Computed values

Task: estimate the rev-vdW-DF2 result for benzotriazole adsorbed on bare RuO2(110) (coverage 0.85 per nm², reacted: split into C6H4N3 (on Ru) and H (on O), 1 N-H bond opened) (remark: the same calculation in r2SCAN+rVV10 missed its lab check; other products may be lower).
Answer: reactive adsorption energy E_ads vs. gas-phase adsorbate (more negative = stronger binding) -2.65 eV

Task: estimate the ωB97M-V//r2SCAN+rVV10 result for CF adsorbed on bare Si(100), with buckled dimers (p(2×2)) (coverage 0.85 per nm², reacted: split into C (on Si) and F (on Si), 1 C-F bond opened) (remark: the same calculation in r2SCAN+rVV10 missed its lab check; other products may be lower).
Answer: reactive adsorption energy E_ads vs. gas-phase adsorbate (more negative = stronger binding) -5.60 eV